DFT results

Q: What does LDA give for BInN2 in No. 122?
A: The formation energy is -0.61 eV per atom.